Computed values

ordered TiIrSi0.5Ge0.5 in P-6m2
functional: DFT (PBEsol)
remark: doubtful: the cell and its end members may not have kept one structure
energy of mixing from TiIrGe and TiIrSi in the P-6m2 structure: 6.051 meV/atom